Computed values

formula & symmetry & case & method & result \\
\hline
TiTaSi4 & P21/m & P21/m order with 67% unlike pairs & LDA & atomic volume 14 Å3/atom \\
As1 Sb1 Se1 Te2 & - & two-dimensional crystal, isotropic in-plane strain of +3% & MACE-MPA-0 (machine-learned potential) & E(ε) − E(0) 11.61 meV atom⁻¹; mean in-plane 2D stress (positive = tensile) 1.980 N/m \\